Crystal  Symmetry  Case  Theory  Remark  Result
Sn3S5Se  P31m, no. 157  -1.5% isotropic strain within the (0001) plane  r2SCAN+D3(BJ)  without LO-TO splitting  ω_max(Γ) 347 1/cm
Cs2PtCl2Br2  Pmm2  -  rev-vdW-DF2  without LO-TO splitting  ω_max(Γ) 297 1/cm
AgBS2  I-42d, no. 122  -  LDA  -  CBM effective mass 0.36 m₀
YRb3Cl6  R-3, no. 148  -  HSE03  -  cell volume per atom 36 Å³/atom
YGa3N4  Pmm2  -  r²SCAN  -  static dielectric constant ε0 12
Ga5InP3Sb3  P3m1, no. 156  under 1 GPa pressure  GGA-PBEsol  without LO-TO splitting  ω_max(Γ) 353 1/cm
MoFr2OCl5  I4mm, no. 107  -  r²SCAN  -  orientationally averaged effective hole mass (harmonic average) 3.290 m₀; highest spin moment of any atom 0.481 Bohr magnetons
NbRb2SeBr3F2  Fmm2, no. 42  -  GGA-PBEsol  doubtful  orientationally averaged effective hole mass (harmonic average) 1.232 m₀
MoHfS2Te2  P-3m1, no. 164  -  rVV10  -  E_form -0.6 eV atom⁻¹
GaB4P5  R3m, no. 160  -  PET-OMat-S (machine-learned potential)  -  c44 96.13 GPa; Poisson's ratio (Voigt–Reuss–Hill average) 0.178; Vickers hardness predicted by an empirical model 15.66 GPa; polycrystalline longitudinal sound velocity 8.883 km/s; transverse elastic wave velocity in the polycrystal 5.560 km/s; Debye temperature from elastic constants 770.4 K
Zn2GaPN4  I-4  +1% biaxial strain in the (001) plane  GGA-PBEsol  -  computed E_gap 2.4 eV
CdSbO2F  P21/m  -  rVV10  -  lowest optical phonon frequency at Γ (imaginary shown as negative) -35.78 1/cm